First-principles data

[r2SCAN] LaV2Al20 [#227], (110) surface plane, terminated by half a plane of VAl over 2 Al: surface energy γ = 1.37 J m-2
[r2SCAN] HoCuS2 [#62], (100) surface plane, terminated by CuS over Ho: surface energy γ = 0.66 J m-2
[r2SCAN] Sc2CrC3 [#55], (010) surface plane, terminated by C over Sc: surface energy γ = 2.17 J m-2
[r2SCAN] Ta2CoAl3 [#166], (01-12) surface plane, terminated by half a plane of Al over Ta: surface energy γ = 2.65 J m-2
[r2SCAN] SrAu3Ge [#129], (100) surface plane, terminated by half a plane of Au over SrAuGe: surface energy γ = 0.67 J m-2
[r2SCAN] YPdAl2 [#63], (021) surface plane, terminated by Y over Al: surface energy γ = 1.50 J m-2
[r2SCAN] Nb3Au [Pm-3n], (211) surface, ending in Nb over NbAu: surface energy γ = 2.25 J m-2
[r2SCAN] PtPb [#194], (0001) surface plane, terminated by half a plane of Pt over Pb: surface energy γ = 1.20 J m-2